{"compound": "nickeline (NiAs)", "space_group": "P63/mmc", "system": "(0001) top surface, current in that plane and perpendicular to [11-20], single crystal with fully diffuse surfaces", "method": "r²SCAN + a Boltzmann size-effect model", "remark": "not checked against measurements; its bulk resistivity comes from a calculation that missed its lab check; the lattice has imaginary phonons at 295 K in one or more functionals", "295 K resistivity of a square nanowire, 5 nm × 5 nm cross-section [μΩ·cm]": 36.2, "295 K resistivity of a square nanowire, 10 nm × 10 nm cross-section [μΩ·cm]": 25.3, "295 K resistivity of a square nanowire, 20 nm × 20 nm cross-section [μΩ·cm]": 20.0}
{"compound": "amorphous Ga-Zn oxide (Ga:Zn = 5:1)", "system": "Ga atom (neighbours O at 1.84, 1.84, 1.86 and 1.88 Å; nearest metal Ga at 3.01 Å; 4.28 Å from the defect) at interstitial H (charge 0; as H on metal; nearest metals Zn at 1.8 Å, Zn at 2.3 Å, Ga at 2.5 Å, Ga at 2.9 Å and Ga at 3.1 Å)", "method": "HSE06 on r²SCAN geometries", "remark": "a learned potential made the glass; this form is never the stable one in HSE06", "spin-up minus spin-down s-electron count in the atomic PAW sphere [electrons]": 0.002, "p-projected spin density integrated over the atomic PAW sphere [electrons]": 0.003, "net spin of d character in the atom's projector augmented-wave sphere [electrons]": 0.001}
{"compound": "the gas-phase dissociative ionization e⁻ + SbH2Ph → SbHPh⁺ + H + 2 e⁻", "method": "r²SCAN-D4//ωB97X-D3(BJ)", "remark": "not checked against measurements", "0 K thermochemical threshold energy [eV]": 10.07}
{"compound": "reaction Ir(EtCp)(cod)* → Ir(cyclo[CCH2CH2CHCHCH2CH2CH])(EtCp)* + H* on Ir(111) precovered with 7.4 O per nm²", "system": "1.61 nm² cell, cod: 1,5-cyclooctadiene", "method": "optB88-vdW//rev-vdW-DF2", "remark": "the same calculation in rev-vdW-DF2 missed its lab check on clean surfaces' barriers; includes a transfer of charge that depends on the cell, and is probably overstated", "reaction barrier measured from the adsorbed reactant [eV]": 1.20}
{"compound": "zinc-blende SiC", "system": "(B_C + B_C) complex, minimum-energy configuration at every charge state", "method": "DFT-HSE06", "remark": "not checked against measurements", "lowest principal value of the defect elastic dipole, q = +1, Fermi energy at the valence-band maximum (expansion positive) [eV]": -3.7, "middle eigenvalue of the elastic dipole tensor, charge state +1, EF at the valence band maximum (positive for lattice expansion) [eV]": 16.1, "elastic dipole tensor, max. principal value (q = +1, EF at VBM, > 0 for expansion) [eV]": 23.9}
{"compound": "aqueous oxidation of the Si-C bond of Si(OH)3-CH3 (a cluster model of a low-k organosilicate) by peracetic acid", "system": "explicit solvation by 3 extra waters, 1 molar etchant, oxidation in more than one elementary step", "method": "PBE0-D3(BJ)/SMD//B3LYP-D4", "remark": "this method missed its lab check", "effective activation Gibbs energy at 25 °C (maximum rise above the lowest preceding minimum, reactants included) [kJ mol⁻¹]": 136.6, "base-10 logarithm of the per-bond Eyring rate in s⁻¹ at 25 °C and an etchant concentration of 1 mol L⁻¹": -11.1}
{"compound": "a shorted capacitor of wurtzite AlN (0001) between Ru(0001) electrodes", "system": "12 cation planes thick, hcp Ru strained to fit the film, abrupt single-domain model, planes counted from the interface that the polarization points away from", "method": "r²SCAN+rVV10", "remark": "not checked against measurements", "layer-resolved out-of-plane cation–anion polar shift (cation layer 1) [angstrom]": 0.57, "layer-resolved out-of-plane cation–anion polar shift (cation layer 2) [angstrom]": 0.59, "layer-resolved out-of-plane cation–anion polar shift (cation layer 3) [angstrom]": 0.59, "layer-resolved out-of-plane cation–anion polar shift (cation layer 4) [angstrom]": 0.59, "layer-resolved out-of-plane cation–anion polar shift (cation layer 5) [angstrom]": 0.59, "layer-resolved out-of-plane cation–anion polar shift (cation layer 6) [angstrom]": 0.59}
{"compound": "gas-phase reaction Rh(iPr-amd)(C2H4)2 → Rh(C2H4)2 + iPr-amd", "system": "iPr-amd: N,N'-diisopropylacetamidinato", "method": "a collision-limit estimate on ωB97M-V//PBE0-D3(BJ)", "remark": "not checked against measurements; unsure, as CCSD(T) disagrees", "log10 of the upper-bound first-order rate constant (s⁻¹) in the high-pressure limit at 200 °C": -12.3, "log10 of the upper-bound first-order rate constant (s⁻¹) in the high-pressure limit at 300 °C": -6.5, "log10 of the upper-bound first-order rate constant (s⁻¹) in the high-pressure limit at 400 °C": -2.4}
{"compound": "hcp Ru(0001) / Si-terminated fluorite NiSi2(111) junction", "system": "written bottom/top, 13:7 surface unit cells matched, mismatch strain up to 1.7%, each crystal twisted by 5° from the previous one (close-packed rows)", "method": "r²SCAN + Landauer transport", "remark": "this method missed its lab check on sharp joins of pure metals; an idealized interface", "Sharvin-corrected specific resistance [fΩ m²]": 2.69, "mean electron reflectance for upward incidence from the lower Ru [%]": 84.1, "average reflection probability of electrons arriving from the overlying NiSi2 [%]": 57.9, "specific Landauer conductance (per unit area) [×10¹⁵ S/m²]": 0.2644}
{"compound": "Nb(CH3)3Cl2 + SiH4 → Nb(SiH3)(CH3)3Cl + HCl (silylation, gas phase)", "method": "transition-state theory with Eckart tunneling on PBE0-D3(BJ)//ωB97X-D3(BJ)", "remark": "not checked against measurements", "log10(k∞/cm³ molecule⁻¹ s⁻¹) at 100 °C": -35.1, "log10(k∞/cm³ molecule⁻¹ s⁻¹) at 200 °C": -30.3, "log10(k∞/cm³ molecule⁻¹ s⁻¹) at 300 °C": -27.1, "log10(k∞/cm³ molecule⁻¹ s⁻¹) at 400 °C": -24.9}
{"compound": "gas-phase dissociative ionization e⁻ + MoCpCl(CO)3 → MoCl(CO)3 + Cp⁺ + 2 e⁻", "method": "PBE0-D3(BJ)//ωB97X-D3(BJ)", "remark": "not checked against measurements", "0 K thermochemical threshold energy [eV]": 11.54}
{"compound": "InGaZnO4", "space_group": "P2/m", "system": "Li on Zn's site, Ga and Zn ordered in rows, charge 0, spin 1/2, about C1 symmetry, nucleus: O with 1 Ga at 1.91 Å, 1 Li at 2.03 Å and 1 Zn at 2.03 Å, with the most spin", "method": "DD-PBE0 on HSE06 geometries", "isotropic part of the ¹⁷O hyperfine tensor [MHz]": -49.9, "anisotropic ¹⁷O hyperfine coupling constant b (A∥ = a + 2b) [MHz]": -127, "¹⁷O CQ [MHz]": -13.8, "local spin population from Voronoi analysis [electrons]": 0.843}
{"compound": "polar Pca2₁ phase of ZrO2 with 6.25 cat.% Ge", "system": "biaxially strained (0%) (001) film, single Zr30Ge2O64 SQS, coherent polarization reversal by exchange of the polar and nonpolar spacer layers", "method": "r²SCAN+rVV10", "remark": "this method missed its lab check; real films switch at far lower fields", "Ec (intrinsic, max. path slope, forward) [MV/cm]": 5.3, "intrinsic coercive field for backward switching, from the steepest slope of the energy path [MV/cm]": 5.4}
{"compound": "Si(111) with one H bonded to every outermost Si atom", "system": "etch step (*Si)3SiCl + Cl2(g) → (*Si)2SiCl2 + *SiCl (Cl2 breaking the Si-Si back bond), 1.15 nm² supercell", "method": "rev-vdW-DF2//r²SCAN+rVV10", "remark": "not checked against measurements; a ligand bridges two atoms, which the equation doesn't show; other bonds change too", "reaction energy referenced to the separated reactants [eV]": -0.25}
{"compound": "one Ir atom on defective free-standing monolayer 1H-MoS2 (a single V_S in the upper face) under 2% biaxial tension", "system": "at the site where it settles coming from above, 80 atoms per repeat unit of the sheet", "method": "r²SCAN+rVV10", "HOMO energy relative to the vacuum level on the atom's side [eV]": -5.70, "LUMO level, with the atom-side vacuum level as zero [eV]": -5.23}
{"compound": "adsorbed Al(CH3)3 on Cu(111)", "method": "rev-vdW-DF2", "remark": "this method missed its lab check on binding energies", "adsorption free energy in the harmonic approximation at 200 °C and 10 Pa [eV]": 0.44, "adsorption free energy in the harmonic approximation at 300 °C and 10 Pa [eV]": 0.68, "adsorption free energy in the harmonic approximation at 400 °C and 10 Pa [eV]": 0.93}